{"formula": "LaRhH4", "sg": "Immm", "xc": "r2SCAN", "electron mass (along a) [m_e]": 0.11, "electron mass (along b) [m_e]": 0.30, "electron mass (along c) [m_e]": 0.59}
{"formula": "Rb2YNpS4", "sg": "P2/m", "xc": "r2SCAN+rVV10", "electron mass (along b) [m_e]": 0.53, "electron mass (at 5° from a) [m_e]": 0.60, "electron mass (at 5° from the normal to the ab plane) [m_e]": 0.71}
{"formula": "SrZrSi2O7", "sg": "P2_1/c", "xc": "r2SCAN", "electron mass (along b) [m_e]": 5.6, "electron mass (at 3° from c) [m_e]": 6.1, "electron mass (at 3° from the normal to the bc plane) [m_e]": 35}
{"formula": "K3CdIn3Br8", "sg": "R-3m", "xc": "r2SCAN+rVV10", "electron mass (in the ab plane) [m_e]": 0.98, "electron mass (along c) [m_e]": 1.1}